First-principles data

We ran r²SCAN+D3(BJ)-ATM on In2GaAlSb4 (space group Amm2, No. 38) and found that its m$_h$* (harmonic average over directions) is 0.068 m0 and its enthalpy of mixing ΔH$_{mix}$ from the Amm2 end members In$_3$AlSb$_4$ and Ga$_3$AlSb$_4$ is 6.665 meV/atom. When As$_4$HfZr$_2$ (space group I$\bar{4}$2d) is calculated with HSE, the formation energy from the elements is -1.05 eV atom⁻¹. We ran GGA-PBEsol on Cd$_4$HgSeTe$_4$ (space group I$\bar{4}$) (uniaxial [110] strain of -2.4%) (remark: without LO-TO splitting) and found that its top zone-centre optical mode is 177 cm⁻¹. When BaAgF6 (space group R-3m) is calculated with HSE, the formation energy from the elements is -1.92 eV atom⁻¹. We ran DFT-LDA on Ba$_3$SnTe$_4$ (space group Pm$\bar{3}$m) and found that its signed birefringence (n$_ε$ − n$_ω$) is 0.000. We ran HSE on Cs$_2$F$_5$Mo (space group P4/mmm) (ε$_{biax}$ = +0.75% in the (001) plane) (remark: not the ground state) and found that its strain perpendicular to the (001) plane is -0.130 %. When Hf5Mo (space group Cmmm) is calculated with r²SCAN+D3(BJ)-ATM, the mean atomic volume is 20.9 Å3/atom. When Cd$_3$Se$_2$Te$_3$Zn$_2$ (space group R3m) is calculated with r²SCAN, the m$_h$* (harmonic average over directions) is 0.292 m0. When Hf2PdSi2 (space group Immm) (at 3 GPa) is calculated with r²SCAN, the lowest ω$_{opt}$(Γ) (< 0 if imaginary) is 121.8 cm⁻¹. We ran r²SCAN on La4O2Te3S (space group Cm) and found that its electron effective mass m* is 0.53 m0. We ran r²SCAN on InIrRhZr (space group I$\bar{4}$m2) and found that its ρ$_{0λ}$ within the basal plane is 110.9 10⁻¹⁶ Ω m² and its ρλ along the c-axis is 6.285 10⁻¹⁶ Ω m². When Cl$_2$InK (space group R$\bar{3}$m) is calculated with DD-RSH-CAM, the calculated E$_g$ (direct) is 3.420 eV. When NiZnSi (space group Pmmm) (on the lattice of NiZnGa) is calculated with AM05, the D(E) averaged from about 0.2 eV below to about 0.2 eV above E$_F$ is 0.465 states/eV per atom, the average electron speed at the Fermi level is 6.100 10⁵ m/s and the maximum site-projected spin moment is 0.000 μ_B. We ran r²SCAN on Ga$_2$MgSe$_3$Te (space group P1) (uniaxial [010] strain of -0.75%) and found that its mean atomic volume is 27.3 Å3/atom. We ran GGA-PBEsol on Mg3Nb2O8 (space group C2/m) (remark: without LO-TO splitting) and found that its top zone-centre optical mode is 841 cm⁻¹. We ran GFN1-xTB (tight binding) on Al$_2$Ga$_3$InP$_6$ (space group Pmm2) and found that its mean atomic volume is 22.5 Å3/atom.